First-principles data

unsupported (11-20) slab of corundum-type α-Al2O3 (space group R-3c) containing 6 cation layers, indexed on a 4.8 × 4.8 × 13.0 Å cell, with 2 × (O replaced by 2 F) on each face per 36 Å² cell by one-shot HSE06 on r2SCAN+rVV10 orbitals and geometries (remark: not checked against measurements) → E_surf (mean of both faces, relative to the crystal and free HF and H2O at 0 K) -0.04 J/m2, energy relative to the bulk α (corundum, R-3c) phase and free HF and H2O at 0 K -7.9 meV per cation, formation energy of the F-substituted slab from the clean slab and HF with loss of H2O, per O replaced by 2 F (negative if favourable) -2.406 eV, IE shift vs. bare film (from bulk Ev, avg. of both faces) 0.81 eV